Sn2Pb3Si3 in P3m1, P replacing Si (site 1 of 3), 16.7% P
functional: DFT (PBE)
N(E) within ~0.4 eV of E_F: 0.220 states/eV per atom

CaMg14Nb in P-6m2
functional: DFT-LDA
N(E) within ~0.4 eV of E_F: 0.599 states/eV per atom

ordered Zr0.25Ti0.75Si2 in Amm2, neutral Si vacancy (next to 2 Si, 4 Ti and 2 Zr), 36-atom cell
functional: DFT (PBEsol)
N(E) within ~0.4 eV of E_F: 0.306 states/eV per atom

ordered W0.75Mo0.25Si2 in P2/m, Hf replacing W (site 1 of 2), 1 in 6
functional: DFT (PBEsol)
N(E) within ~0.4 eV of E_F: 0.231 states/eV per atom

frohbergite (FeTe2), neutral interstitial Te, 24-atom cell
functional: DFT (PBE)
N(E) within ~0.4 eV of E_F: 0.666 states/eV per atom
spin polarization around the Fermi energy: -3.51 %
total spin moment per cell: 0.342 μ_B
highest spin moment of any atom: 0.368 μ_B

Si2CGe in P3m1
functional: PBE+D3(BJ)
N(E) within ~0.4 eV of E_F: 0.225 states/eV per atom

PtPdSi2 in P21/m, under -3% of biaxial strain in the (010) plane (on the ordered crystal's own axes)
functional: DFT (PBE)
N(E) within ~0.4 eV of E_F: 0.233 states/eV per atom

Sr2Pd4As2SbP in P4mm
functional: DFT (PBEsol)
N(E) within ~0.4 eV of E_F: 0.407 states/eV per atom

In2GaSb3 in P3m1, neutral interstitial Li, 24-atom cell
functional: optB88-vdW
N(E) within ~0.4 eV of E_F: 0.126 states/eV per atom

Sn3CuO4 in P4mm
functional: r2SCAN meta-GGA
remark: doubtful
N(E) within ~0.4 eV of E_F: 0.180 states/eV per atom

GaB2As3 in P3m1, neutral B-on-As antisite (site 5 of 6), 36-atom cell
functional: r2SCAN meta-GGA
N(E) within ~0.4 eV of E_F: 0.122 states/eV per atom

ZrSi2 in Cmcm, Sn replacing Si (next to 4 Si and 4 Zr), under +1.2% of biaxial strain in the (001) plane, 1 in 20
functional: DFT-LDA
N(E) within ~0.4 eV of E_F: 0.260 states/eV per atom